With r²SCAN+U+rVV10, we obtain for MoNaFr2Cl6 (Fm-3m, no. 225) a n(Mo 4d) per atom summed over filled states of 4.5, an occupied Mo 4d band centre relative to the VBM of -2.48 eV, a n(Cl 3p) per atom summed over filled states of 5.6 and an occupied Cl 3p band centre relative to the VBM of -2.01 eV.
Calculations on WFe2Si (P4/mmm, no. 123) with DFT-r2SCAN yield a L* of 78, a CIELAB red-green coordinate a* of -1, a CIELAB b* (+ yellow, − blue) of 3 and a CIE 1976 a,b chroma of 3.
With DFT-r2SCAN, we obtain for Cu3PdBa4 (Pmm2, no. 25) a bulk modulus B0 of 18 GPa.
With DFT-r2SCAN, we obtain for LaNi2B (P6222) an average Bader volume per La atom of 19.3 Å3, an average Bader volume per Ni atom of 13.6 Å3 and an average Bader volume per B atom of 11.0 Å3.
With DFT-r2SCAN, we obtain for Pd8GeSb2 (Immm) an E_f of -0.4 eV/atom.
Calculations on SrMg9Al2 (I41/amd) with DFT-r2SCAN yield a Sr 4d projected DOS at the Fermi level (states/eV per Sr atom) of 0.98 and an Al 3p projected DOS at the Fermi level (states/eV per Al atom) of 0.36.
Calculations on VRh2Na3S6 (C2/m, no. 12) with r²SCAN shifted to the HSE06 gap yield a long-wavelength index of refraction of 2.71, a high-frequency dielectric constant of 7.36, a n at 589 nm of 3.05, a long-wavelength birefringence of 0.445, a birefringence at 589 nm of 0.659 and a photon energy at which the direct absorption coefficient reaches 1 μm⁻¹ of 2.26 eV.
With DFT-r2SCAN, we obtain for Ag2Pd9Mn (P4/mmm, no. 123) a Mn magnetic moment of 4.18 μ_B.